## monoclinic InSe [Cm, no. 8]
DSH results
theoretical band gap: 1.52 eV
observed: InSe (layered): band gap = 1.29 eV (indirect)

## monoclinic Ga₃SnCN₃ [Pm, no. 6]
RPA@r2SCAN results
formation energy: -0.22 eV per atom

## monoclinic Cs₂TiF₄Cl₂ [C2/m, no. 12], (001) plane strained biaxially by +1.6%, remaining dimensions unchanged
DSH results
theoretical smallest direct gap: 8.237 eV

## tetragonal Nb₃C₂ [P4/mbm, no. 127]
r2SCAN results
remark: without LO-TO splitting
highest zone-center phonon: 546 cm⁻¹

## hexagonal K₂HfH₆ [P6̄2m, no. 189], (0001) biaxial strain, ε = +1.5%
r2SCAN results
lattice constant a: 6.412 Å
lattice constant c: 3.249 Å
density: 3.771 g/cm³
mean distance to the nearest neighbour: 2.152 Å
shortest distance from K to its first shell of neighbours: 2.689 Å
longest distance from K to its first shell of neighbours: 2.761 Å

## W2IrPt [P4/mmm]
PBEsol results
theoretical band gap: 0.00 eV

## monoclinic NiTi [P2₁/m, no. 11], uniaxial strain ε = -2% along [100]
PET-OMAD-S (machine-learned potential) results
remark: without LO-TO splitting
highest zone-center phonon: 259 cm⁻¹

## tetragonal Sc₆Au₄AlIn [I4/mmm, no. 139]
r2SCAN results
density: 8.326 g/cm³
mean distance to the nearest neighbour: 2.907 Å
lattice constant a: 4.821 Å
lattice constant c: 20.58 Å
mean distance from the Au site to its 8 nearest neighbours: 2.930 Å

## NaH3N3C3O3Cl [R3m], -2.25% biaxial strain in the (0001) plane
r2SCAN results
volume: 13.2 Å³ per atom

## monoclinic Sn₂Ge₃Se₂Te₂S [Cm, no. 8]
r2SCAN results
highest zone-centre vibration of the computed cell: 242.9 cm⁻¹

## tetragonal Pb₂ClF₅ [I4mm, no. 107]
PBEsol results
theoretical band gap: 1.73 eV

## tetragonal In₄BP₅ [I4̄m2, no. 119], in the Ga₄BP₅ lattice
PBEsol results
density of states within about 0.2 eV of the Fermi level: 0.081 states/eV per atom